crystal  case  functional  remark  result
amorphous gallium zinc oxide with an atomic Ga:Zn ratio of 5:1  O atom (bonded to 4 Ga; 2.98 Å from the defect) at an O vacancy holding one H (charge -1; as H on metal; the missing O was bonded to 2 Ga and 1 Zn; nearest metals Ga at 1.2 Å, Ga at 1.8 Å, Zn at 2.5 Å, Ga at 3.3 Å and Ga at 3.3 Å)  LAK on r2SCAN geometries  such values missed their lab check; a learned potential made the glass; metals trap two of the electrons, and in HSE06 such forms are almost never as stable as charge +1  quadrupole coupling C_Q of ¹⁷O 2.07 MHz
bare monoclinic ZrO2(-111)  O atom (bonded to C, and to Zr of the surface; O-C 1.27 Å, O-surface Zr 2.20 Å) of intact adsorbed Mo(CO)6, coverage 0.75 per nm²  PBEsol ΔSCF on r2SCAN+rVV10 geometries  its lab check passed, but had no case like this  core-level O 1s binding energy (from the vacuum level of the adsorbate-free surface, calibrated to one measured line) 536.29 eV; core-level O 1s binding-energy shift (relative to the substrate's own line) 0.95 eV
oxygen vacancy near the a-HfO$_2$/a-In$_3$GaZn$_2$O$_8$ interface  2.0 Å into the amorphous HfO2 from interface 1, total charge +2, reaction: H in the O vacancy + H on a nearby anion → the vacancy + H2  r2SCAN  one path at one site in one model; not checked against measurements  forward barrier 0.47 eV; reverse barrier 0.25 eV; reaction energy (final less initial state) 0.22 eV
reaction of aqueous HF plus H$_3$O⁺ that breaks the Ge–N bond in a Ge(OH)$_3$-NH$_2$ cluster representing the oxidized surface of germanium nitride  3 further explicit waters, etchant at 1 mol/L, its parts already together, associative path  PBE0-D3(BJ)/SMD//B3LYP-D4  this method missed its lab check; the change with temperature is unreliable  log10 of the Eyring rate per bond in s⁻¹ (80 °C, 1 mol/L of preassociated etchant) 4.8